Calculated properties

formula; functional; remark; formation energy when neutral (Sn-rich, with V from bcc V) [eV]; formation energy when neutral (S-rich, with V from bcc V) [eV]
free-standing 1T-SnS2 monolayer with one Sn atom replaced by vanadium; HSE06; "a hybrid suits the metal reservoir poorly; a lower bound, as the guest's own compounds aren't counted; not checked against measurements"; -1.19; -2.55